## fluorite HfO2
GW (G₀W₀@LDA) results
calculated band gap: 5.63 eV
measured: HfO2 (phase not stated): band gap 5.6 eV (approximate, gate dielectric)